DFT results

According to PBEsol on r2SCAN+rVV10 geometries, a free-standing (001) film of 6 cation layers cut from polar orthorhombic (Pca21) HfO2 (polar axis c, 1×2 cell, with 2 × (OH⁻ added on the positive face and H⁺ added on the negative face), doped with 2 Sm for Hf and 1 O vacancy per 52 Å² cell, dopants in the middle layers) (remark: not checked against measurements; the doped film is only metastable) has a solution energy (taking up bixbyite Sm2O3 and giving off monoclinic HfO2) of -0.123 eV per Sm.